1. hydroxylated m-HfO2(-111) surface (OH coverage: 2.3 nm⁻² terminal, 2.3 nm⁻² bridging), band of the torsion of OH bonded to Hf (one mode per cell) at the reacting site before the step O-H* + HfBr4 → O-HfBr3* + HBr, 1.3 nm² cell: rev-vdW-DF2 (remark: such values missed their lab check in r2SCAN+rVV10) harmonic vibrational wavenumber ν̃ 528 1/cm